Calculated properties

Ti6Ge5 (space group No. 72) by phonons alone in r2SCAN, at 300 K -> mean free path of electrons at 300 K in r2SCAN 1.5 nm